Simulation summary

MS-B86bl gives tetragonal CoCuIn$_8$Pd$_2$ (space group #139) a density of states within about 0.4 eV of the Fermi energy of 0.443 states/eV per atom. DFT-PBEsol predicts that a neutral palladium monovacancy in tetragonal Mg$_2$Pd (space group #141) (48-atom host supercell) has a density of states within about 0.4 eV of the Fermi energy of 0.398 states/eV per atom. DFT (r2SCAN) gives a neutral N vacancy (next to 3 Nb and 3 Zr) in HfZrNbN3 (space group P-6m2) (48-atom cell) a density of states within about 0.4 eV of the Fermi energy of 0.286 states/eV per atom. DFT (LDA) predicts that tetragonal As$_2$BaCrCu (space group #119) has a density of states within about 0.4 eV of the Fermi energy of 0.466 states/eV per atom, a spin polarisation near the Fermi level of 81.16 % and a highest spin moment of any atom of 3.095 μ_B. r²SCAN+D3(BJ)-ATM gives selenium-site phosphorus in tetragonal NbSeTi (space group #129) (substitution level 1/8) a density of states within about 0.4 eV of the Fermi energy of 0.611 states/eV per atom. optPBE-vdW predicts that tetragonal AlCoFe$_4$ (space group #123) has a density of states within about 0.4 eV of the Fermi energy of 0.905 states/eV per atom, a spin polarisation near the Fermi level of -35.48 % and a highest spin moment of any atom of 2.602 μ_B. DFT (LDA) predicts that a neutral hafnium-on-manganese antisite in rhombohedral GaHf$_2$Mn$_3$ (space group #166) (24-atom host supercell) has a density of states within about 0.4 eV of the Fermi energy of 1.007 states/eV per atom. DFT (LDA) gives triclinic Al$_3$Co$_6$Ni$_2$Pt (space group #2) a density of states within about 0.4 eV of the Fermi energy of 1.220 states/eV per atom, a spin polarisation near the Fermi level of -44.06 % and a highest spin moment of any atom of 1.116 μ_B. rVV10 gives monoclinic MoS$_{10}$Sn$_4$ (space group #12) a density of states within about 0.4 eV of the Fermi energy of 0.347 states/eV per atom, a spin polarisation near the Fermi level of 10.46 %, an isotropic shear modulus μ (Hill approximation) of 20.41 GPa, a Young's modulus E in the Hill approximation of 52.03 GPa, a highest spin moment of any atom of 0.549 μ_B and a ν (Hill average) of 0.275. r²SCAN+D3(BJ) gives monoclinic S$_2$Se$_2$TaW (space group #6) a density of states within about 0.4 eV of the Fermi energy of 0.351 states/eV per atom. optPBE-vdW gives Mg substituting for Ta (site 3 of 3) in TaSe2 (space group P-6m2) (1 in 16) a density of states within about 0.4 eV of the Fermi energy of 0.633 states/eV per atom. DFT (r2SCAN) gives strontium-site lanthanum in cubic Ag$_4$PdSr (space group #216) (substitution level 1/4) (remark: doubtful: the average over energy may be far from the value at the Fermi level itself, and can even change the other way) a density of states within about 0.4 eV of the Fermi energy of 0.325 states/eV per atom. optB88-vdW predicts that rock salt scandium nitride has a density of states within about 0.4 eV of the Fermi energy of 0.033 states/eV per atom. r²SCAN+D3(BJ)+SOC predicts that Cu3Au-type Ir$_3$Ti has a density of states within about 0.4 eV of the Fermi energy of 0.670 states/eV per atom. DFT-PBEsol gives O substituting for N in Cr3PdN (space group Pm-3m) (25% O) (remark: not the ground state; doubtful) a density of states within about 0.4 eV of the Fermi energy of 1.269 states/eV per atom. DFT (r2SCAN) predicts that a neutral Ni-on-Al antisite (next to 6 Al, 4 Mo and 2 Ni) in TiMoNi2Al4 (space group Pmm2) (32-atom cell) has a density of states within about 0.4 eV of the Fermi energy of 0.606 states/eV per atom, a spin polarisation near the Fermi level of 8.06 %, a net spin magnetic moment per cell of 2.134 μ_B and a highest spin moment of any atom of 0.425 μ_B. r²SCAN+SOC gives AgPd$_{5}$InSb (space group #107) a density of states within about 0.4 eV of the Fermi energy of 0.407 states/eV per atom. HSE12 gives potassium-site hafnium in MgZn2-type Ag$_2$K (substitution level 1/12) a density of states within about 0.4 eV of the Fermi energy of 0.310 states/eV per atom. DFT-PBEsol predicts that ruthenium-site chromium in orthorhombic PRuTa (space group #62) (substitution level 1/8) has a density of states within about 0.4 eV of the Fermi energy of 0.465 states/eV per atom. HSE12s gives a neutral Al vacancy (site 2 of 4) in TiCoAl4 (space group Amm2) (36-atom cell) a density of states within about 0.4 eV of the Fermi energy of 0.388 states/eV per atom. DFT (r2SCAN) gives aluminum-site zinc (site 1 of 5) in trigonal Al$_{10}$MoW (space group #149) (substitution level 1/30) a density of states within about 0.4 eV of the Fermi energy of 0.187 states/eV per atom. DFT (r2SCAN) gives scandium-site lutetium (5-fold site) in trigonal Sc$_5$Te$_3$ (space group #162) (substitution level 1/30) a density of states within about 0.4 eV of the Fermi energy of 0.801 states/eV per atom. DFT-PBEsol predicts that a neutral antimony monovacancy in cubic Pd$_3$S$_2$Sb$_2$ (space group #199) (28-atom host supercell) has a density of states within about 0.4 eV of the Fermi energy of 0.331 states/eV per atom. DFT-PBEsol gives a neutral oxygen monovacancy (site 2 of 4) in tetragonal O$_9$RuSr$_3$Zr$_2$ (space group #123) (30-atom host supercell) a density of states within about 0.4 eV of the Fermi energy of 0.196 states/eV per atom, a spin polarisation near the Fermi level of -29.26 %, a net spin magnetic moment per cell of 1.931 μ_B and a highest spin moment of any atom of 0.620 μ_B. DFT-PBEsol predicts that hexagonal Co$_3$Fe$_2$ (space group #187) (remark: doubtful) has a density of states within about 0.4 eV of the Fermi energy of 1.246 states/eV per atom, a spin polarisation near the Fermi level of -12.69 % and a highest spin moment of any atom of 1.618 μ_B. r²SCAN+SOC gives a neutral hafnium-on-gold antisite in trigonal Al$_3$Au$_2$Hf$_3$Ir (space group #157) (27-atom host supercell) a density of states within about 0.4 eV of the Fermi energy of 0.502 states/eV per atom. hybrid DFT (HSE06) gives palladium-site platinum (site 1 of 4) in tetragonal Ag$_2$MoPd$_9$ (space group #123) (substitution level 1/18) a density of states within about 0.4 eV of the Fermi energy of 0.619 states/eV per atom. DFT (r2SCAN) gives indium-site lithium in cubic InPd$_3$ (space group #221) (substitution level 1/8) a density of states within about 0.4 eV of the Fermi energy of 0.747 states/eV per atom. mTASK predicts that hexagonal BGe$_3$Nb$_5$ (space group #193) has a density of states within about 0.4 eV of the Fermi energy of 0.425 states/eV per atom. DFT (r2SCAN) predicts that a neutral hydrogen interstitial defect in tetragonal MgMoZr$_2$ (space group #123) (32-atom host supercell) has a density of states within about 0.4 eV of the Fermi energy of 0.833 states/eV per atom. DFT-PBEsol gives titanium-site ruthenium in tetragonal dititanium carbide (space group #141) (substitution level 1/16) a density of states within about 0.4 eV of the Fermi energy of 0.672 states/eV per atom. DFT (LDA) gives trigonal Ge$_{11}$SiSn$_4$ (space group #156) a density of states within about 0.4 eV of the Fermi energy of 0.166 states/eV per atom.